Computed values

HSE06 (relaxed in HSE06) gives the F_O defect in a-In-Ga-Zn-O with a cation ratio of In:Ga:Zn = 2:1:3 (remark: a learned potential made the glass; not checked against measurements) a standard deviation over sites of the reaction energy of filling the O vacancy (from ½F2, charge 0 when empty and +1 when filled, Fermi level at the conduction band minimum) of 0.50 eV.
DFT-HSE06 gives the N_O defect in a-In-Ga-Zn-O with a cation ratio of In:Ga:Zn = 3:2:1 (remark: a learned potential made the glass; not checked against measurements, and a related check on crystals missed) a standard deviation over sites of the reaction energy of filling the O vacancy (from ½N2, charge 0 when empty and -1 when filled, Fermi level at the conduction band minimum) of 0.49 eV and a standard deviation over sites of the reaction energy of filling the O vacancy (from ½N2, charge +2 when empty and -1 when filled, Fermi level at the conduction band minimum) of 0.65 eV.
HSE06 (relaxed in HSE06) gives the N_O defect in a-In-Ga-Zn-O with a cation ratio of In:Ga:Zn = 1:1:4 (remark: a learned potential made the glass; not checked against measurements, and a related check on crystals missed; the sites that gave a value needn't be typical) a standard deviation over sites of the reaction energy of filling the O vacancy (from ½N2, charge 0 when empty and -1 when filled, Fermi level at the conduction band minimum) of 0.59 eV and a standard deviation over sites of the reaction energy of filling the O vacancy (from ½N2, charge +2 when empty and -1 when filled, Fermi level at the conduction band minimum) of 0.50 eV.
DD-PBE0 predicts that the Cl_O defect in a-In-Ga-Zn-O with a cation ratio of In:Ga:Zn = 4:2:3 (remark: a learned potential made the glass; not checked against measurements) has a standard deviation over sites of the reaction energy of filling the O vacancy (from ½Cl2, charge 0 when empty and +1 when filled, Fermi level at the conduction band minimum) of 0.20 eV and a standard deviation over sites of the reaction energy of filling the O vacancy (from ½Cl2, charge +2 when empty and +1 when filled, Fermi level at the conduction band minimum) of 0.40 eV.
HISS predicts that the Cl_O defect in a-In-Ga-Zn-O with a cation ratio of In:Ga:Zn = 1:1:2 (remark: a learned potential made the glass; not checked against measurements; the sites that gave a value needn't be typical) has a standard deviation over sites of the reaction energy of filling the O vacancy (from ½Cl2, charge 0 when empty and +1 when filled, Fermi level at the conduction band minimum) of 0.31 eV.
DD-PBE0 predicts that Cl on O's site in amorphous In-Zn oxide (In:Zn = 5:1) (remark: a learned potential made the glass; not checked against measurements; the sites that gave a value needn't be typical) has a standard deviation over sites of the reaction energy of filling the O vacancy (from ½Cl2, charge +2 when empty and +1 when filled, Fermi level at the conduction band minimum) of 0.40 eV and a standard deviation over sites of the reaction energy of filling the O vacancy (from ½Cl2, charge 0 when empty and +1 when filled, Fermi level at the conduction band minimum) of 0.80 eV.
DFT-HSE06 predicts that the F_O defect in a-In-Ga-Zn-O with a cation ratio of In:Ga:Zn = 2:1:1 (remark: a learned potential made the glass; not checked against measurements) has a standard deviation over sites of the reaction energy of filling the O vacancy (from ½F2, charge 0 when empty and +1 when filled, Fermi level at the conduction band minimum) of 0.31 eV and a standard deviation over sites of the reaction energy of filling the O vacancy (from ½F2, charge +2 when empty and +1 when filled, Fermi level at the conduction band minimum) of 0.43 eV.
HISS gives the N dopant at the O site of amorphous In-Zn-O with cation ratio In:Zn = 2:1 (remark: a learned potential made the glass; not checked against measurements, and a related check on crystals missed; the sites that gave a value needn't be typical) a standard deviation over sites of the reaction energy of filling the O vacancy (from ½N2, charge 0 when empty and -1 when filled, Fermi level at the conduction band minimum) of 0.64 eV.
DD-PBE0 predicts that the Cl_O defect in a-In-Ga-Zn-O with a cation ratio of In:Ga:Zn = 2:3:1 (remark: a learned potential made the glass; not checked against measurements; the sites that gave a value needn't be typical) has a standard deviation over sites of the reaction energy of filling the O vacancy (from ½Cl2, charge 0 when empty and +1 when filled, Fermi level at the conduction band minimum) of 0.62 eV and a standard deviation over sites of the reaction energy of filling the O vacancy (from ½Cl2, charge +2 when empty and +1 when filled, Fermi level at the conduction band minimum) of 0.61 eV.
DFT-HSE06 predicts that F on O's site in amorphous InGaZnO4 (cooled at 270 K/ps) (remark: a learned potential made the glass; not checked against measurements; the sites that gave a value needn't be typical) has a standard deviation over sites of the reaction energy of filling the O vacancy (from ½F2, charge 0 when empty and +1 when filled, Fermi level at the conduction band minimum) of 0.40 eV and a standard deviation over sites of the reaction energy of filling the O vacancy (from ½F2, charge +2 when empty and +1 when filled, Fermi level at the conduction band minimum) of 0.56 eV.
HSE06 (relaxed in HSE06) predicts that the F_O defect in amorphous In2O3 (remark: a learned potential made the glass; not checked against measurements; the sites that gave a value needn't be typical) has a standard deviation over sites of the reaction energy of filling the O vacancy (from ½F2, charge +2 when empty and +1 when filled, Fermi level at the conduction band minimum) of 0.49 eV.
HISS gives the Cl_O defect in a-In-Ga-Zn-O with a cation ratio of In:Ga:Zn = 1:3:2 (remark: a learned potential made the glass; not checked against measurements) a standard deviation over sites of the reaction energy of filling the O vacancy (from ½Cl2, charge 0 when empty and +1 when filled, Fermi level at the conduction band minimum) of 0.42 eV and a standard deviation over sites of the reaction energy of filling the O vacancy (from ½Cl2, charge +2 when empty and +1 when filled, Fermi level at the conduction band minimum) of 0.73 eV.